DFT results

CaTl2PbBr6 (space group R3) / HSE06 hybrid DFT / formation energy from the elements -1.39 eV per atom
Ga3N2P (space group P3m1, no. 156), substitutional Si impurity at the Ga site (next to 1 N), 1/12 substitution / BEEF-vdW (remark: doubtful: it includes the strain energy of another functional's geometry) / substitution energy -0.28 eV